Q: What does r²SCAN give for BaCaZn (P2<sub>1</sub>/m, no. 11)?
A: The V/N is 39.2 Å³/atom.

Task: estimate the SG4 result for Ta3Mo8 (C2/m) (remark: doubtful: it includes the strain energy of another functional's geometry).
Answer: ΔE<sub>f</sub> -0.13 eV per atom

Q: What does r2SCAN+D3(BJ)-ATM give for an I substitutional on Te (site 2 of 3) in HfZrSeTe<sub>3</sub> (Cm, no. 8) (1 in 18) (remark: doubtful: it includes the strain energy of another functional's geometry)?
A: The substitutional energy is -0.33 eV.

Q: What does GGA-PBEsol give for a neutral Se-site vacancy (next to 1 Mn and 3 Sb) in MnSb<sub>4</sub>Se<sub>7</sub> (C2/m, no. 12) (36-atom cell) (remark: not the ground state)?
A: The total spin magnetic moment of the cell is 15 μB and the largest on-site spin moment is 4.211 μB.

Q: What does GGA-PBEsol give for Ti substituting for Mo in Mo3Ir (Pm-3n) (1 in 24)?
A: The mean density of states in a window of roughly ±0.4 eV centred on E<sub>F</sub> is 1.056 states/eV per atom.

Task: estimate the r²SCAN result for the (100) surface of BaH<sub>2</sub>TeO<sub>2</sub>F<sub>4</sub> (Pmn2<sub>1</sub>, no. 31) (4.1 Å film).
Answer: EA 1.44 eV

Task: estimate the GGA-PBEsol result for BaAl2Ga2O7 (P63/m).
Answer: v<sub>t</sub> (polycrystal) 3.845 km/s and Debye temperature from elastic wave velocities 554.5 K

Task: estimate the GGA-PBEsol result for Ag substituting for Cr in L12 CrPt3 (Pm-3m) (1 in 8).
Answer: mean density of states in a window of roughly ±0.4 eV centred on E<sub>F</sub> 1.085 states/eV per atom, degree of spin polarisation around E<sub>F</sub> 54.16 % and largest on-site spin moment 2.714 μB

Task: estimate the BEEF-vdW result for the (100) surface of BaRuZnP (P4/nmm, no. 129) (4.0 Å film).
Answer: calculated energy band gap 0.00 eV

Task: estimate the rVV10 result for a neutral Te-site vacancy (site 2 of 2) in Pt<sub>3</sub>S<sub>2</sub>Se<sub>2</sub>Te<sub>2</sub> (Cm, no. 8) (36-atom cell) (remark: doubtful: it relaxed to a cell whose proportions differ from the given one's by over 8%).
Answer: mean density of states in a window of roughly ±0.4 eV centred on E<sub>F</sub> 0.353 states/eV per atom

Q: What does GGA-PBEsol give for La<sub>2</sub>Fe<sub>3</sub> (P-3m1, no. 164)?
A: The mean density of states in a window of roughly ±0.2 eV centred on E<sub>F</sub> is 1.084 states/eV per atom, the degree of spin polarisation around E<sub>F</sub> is 12.06 %, the G<sub>VRH</sub> is 16.20 GPa, the Hill-averaged Young's modulus is 41.69 GPa, the c<sub>11</sub> is 111.6 GPa and the c<sub>12</sub> is 39.69 GPa.

Task: estimate the r²SCAN result for a neutral N-site vacancy (site 4 of 4) in Hf<sub>4</sub>CN<sub>3</sub> (C2/m, no. 12) (48-atom cell).
Answer: mean density of states in a window of roughly ±0.4 eV centred on E<sub>F</sub> 0.249 states/eV per atom

Task: estimate the GGA-PBEsol result for RbAgInCl6 (C2) (remark: without LO-TO splitting).
Answer: ω<sub>max</sub>(Γ) 282 cm⁻¹

Q: What does GGA-PBEsol give for the (11-20) surface of Ta4AuC2As (P-6m2) (4.8 Å film)?
A: The surface formation energy is 2.60 J m⁻².

Task: estimate the HSE06 result for a Mg substitutional on Mn in Rb<sub>2</sub>MnF<sub>5</sub> (P4/mmm, no. 123) (1 in 4).
Answer: calculated highest occupied to lowest unoccupied eigenvalue gap 2.335 eV, total spin magnetic moment of the cell 3 μB and largest on-site spin moment 3.470 μB

Task: estimate the rVV10 result for a Sn substitutional on Ti in ZrTiTe<sub>4</sub> (P2/m, no. 10) (1 in 4).
Answer: mean density of states in a window of roughly ±0.4 eV centred on E<sub>F</sub> 0.432 states/eV per atom

Task: estimate the GGA-PBEsol result for a Co substitutional on Pt (site 2 of 5) in CrPt<sub>12</sub>Sn<sub>3</sub> (P4/mmm, no. 123) (1 in 24).
Answer: mean density of states in a window of roughly ±0.4 eV centred on E<sub>F</sub> 0.713 states/eV per atom, degree of spin polarisation around E<sub>F</sub> 27.99 %, total spin magnetic moment of the cell 6.67 μB and largest on-site spin moment 2.751 μB

Task: estimate the GGA-PBEsol result for a Cd substitutional on Ag (5-fold site) in BaAg<sub>3</sub>Sn (I4mm, no. 107) (1 in 15) (remark: doubtful: the average over energy may be far from the value at the Fermi level itself, and can even change the other way).
Answer: mean density of states in a window of roughly ±0.4 eV centred on E<sub>F</sub> 0.424 states/eV per atom

Task: estimate the GGA-PBEsol result for TiSb4 (Cmmm).
Answer: V/N 25.9 Å³/atom

Task: estimate the r²SCAN result for the (100) surface of Ag<sub>3</sub>In (I4/mmm, no. 139) (4.2 Å film).
Answer: work function φ 4.19 eV

Q: What does GGA-PBEsol give for the (110) surface of SrMgLaIn (P4mm, no. 99) (13.9 Å film)?
A: The calculated energy band gap is 0.00 eV.

Q: What does r2SCAN+SOC give for IrRhZnSn (F-43m, no. 216) (remark: doubtful: it includes the strain energy of another functional's geometry)?
A: The ΔE<sub>f</sub> is -0.33 eV per atom.

Q: What does TM give for the (110) surface of InGaAlSb<sub>3</sub> (Amm2, no. 38) (8.2 Å film) (remark: doubtful: the cells may differ in a second way, such as a distortion that only some of them made, so their differences needn't come from the stated change)?
A: The mean density of states in a window of roughly ±0.2 eV centred on E<sub>F</sub> is 0.308 states/eV per atom.

Task: estimate the r2SCAN+SOC result for a neutral Al antisite on the La site in LaMnAl<sub>3</sub> (Pm-3m, no. 221) (40-atom cell).
Answer: mean density of states in a window of roughly ±0.4 eV centred on E<sub>F</sub> 0.365 states/eV per atom